DFT results

Crystal, Symmetry, Functional, Remark, Alloy formation enthalpy from the R3m parent compounds Ga4AlAs3Sb2 and In4AlAs3Sb2 [meV/atom]
monoclinic AlGa2In2As3Sb2, Cm, HSE, doubtful: it includes the strain energy of another functional's geometry, 9.764